Calculated properties

Crystal	Symmetry	System	Functional	Remark	Result
AlZr2N	C2/m, No. 12	-	PET-OMat-S (machine-learned potential)	-	bulk modulus 122 GPa
ReCl2Br2	Immm, No. 71	-	HSE06+D3(BJ)	-	calculated widest gap near the Fermi level 2.151 eV; calculated gap between filled and empty levels 2.151 eV; largest spin moment on one atom 1.380 μB
Au3Pd4Y	Pmma, No. 51	point defect Ag_Pd (site 1 of 2), 1 in 16	HSE06	-	density of states within about 0.4 eV of the Fermi level 0.241 states/eV per atom
Mg6ZnAl	P-6m2	Sn substituting for Al, 1 in 6	r2SCAN	-	lattice constant a 6.165 Å; lattice constant c 4.931 Å; mean distance from the doped site to its 12 nearest neighbours 3.100 Å; change in volume per atom 0.795 %
Ag5La	F-43m, No. 216	point defect La_Ag^× (16-fold site), 24-atom cell, La-rich	r2SCAN	-	formation energy 0.49 eV
MnGa2Se4	I-4	Cr substituting for Mn, 1 in 5	PBEsol+DMFT	-	largest lasting moment of a d shell in the paramagnet 4.798 μB; largest instantaneous moment of a d shell 4.820 μB
HfSn2SiO6	R3, No. 146	-	rMS-RPBEl	-	calculated smallest direct gap 3.391 eV
AlInZnZr	Pmmm, No. 47	point defect Ag_In, 1 in 8	WC	-	density of states within about 0.4 eV of the Fermi level 0.289 states/eV per atom
ordered Sc2In0.5Al0.5	P-6m2, No. 187	-	r2SCAN	-	volume 22.2 Å³ per atom
Bi2Mg4N	I4/mmm, No. 139	-	PET-OMat-S (machine-learned potential)	-	elastic constant C44 20.45 GPa; Poisson's ratio (Hill average) 0.317; longitudinal speed of sound in a polycrystal 3.884 km/s; transverse speed of sound in a polycrystal 2.011 km/s; elastic Debye temperature 243.0 K
(010)-oriented gadolinium scandate surface	P21/m, No. 11	7.7 Å film	HSE06	-	ionization energy 5.64 eV
Sc8C4N	R-3m, No. 166	point defect Si_C (site 2 of 2), 6.25% Si	PBEsol	doubtful: the average over energy may be far from the value at the Fermi level itself, and can even change the other way	density of states within about 0.4 eV of the Fermi level 0.630 states/eV per atom
Nb3S4	P63/m, No. 176	point defect Sn_Nb, 1 in 12	HSE06	-	density of states within about 0.4 eV of the Fermi level 0.262 states/eV per atom
InYZnGeN4	C2, No. 5	-	TPSSh	-	median energy of the optical transitions 6.637 eV
Al2YLa	P4/mmm, No. 123	point defect Ga_Al, 1 in 16	HSE06	-	substitution energy -0.35 eV
Ni4TaP2	P42/mnm, No. 136	-	GAM	-	density of states within about 0.4 eV of the Fermi level 0.644 states/eV per atom
Ag5Au6Ge	Immm, No. 71	point defect v_Ag^× (site 2 of 3), 36-atom cell	PBEsol	-	density of states within about 0.4 eV of the Fermi level 0.313 states/eV per atom
Fe7Ga3	P-1	-	PBEsol	-	density of states within about 0.4 eV of the Fermi level 0.735 states/eV per atom; spin polarisation near the Fermi level -36.39 %; largest spin moment on one atom 2.327 μB
Ca2MoN3	P-1	-	r2SCAN+D3(BJ)	doubtful	hole mass (harmonic mean over directions) 1.447 m_e
Al5NiCo2	R-3m, No. 166	-	PBEsol	-	elastic constant C13 60.82 GPa; elastic constant C33 213.1 GPa; elastic constant C44 40.39 GPa; largest spin moment on one atom 1.247 μB; Poisson's ratio (Hill average) 0.305
CdPbI4	C2/m, No. 12	-	rVV10	without LO-TO splitting	highest zone-center phonon 118 cm⁻¹
(10-10)-oriented α-uranyl oxide surface	P-3m1, No. 164	16.3 Å film	r2SCAN	-	ionization energy 7.65 eV
Fe4HfGe6	I-42m, No. 121	-	PBEsol	-	bulk modulus 169 GPa
Ga3Pd4Ge	R3, No. 146	point defect Li_Ga, 1 in 12	PBEsol	-	density of states within about 0.4 eV of the Fermi level 0.197 states/eV per atom